Simulation summary

HfI$_4$Zr (P2$_1$/m) by r2SCAN+rVV10 → mass density 6.77 g/cm³, cohesive energy (E$_{coh}$) 4.03 eV atom⁻¹
CaHf$_2$Se$_4$ (P2/m) by r2SCAN+rVV10 → formation energy -1.7 eV atom⁻¹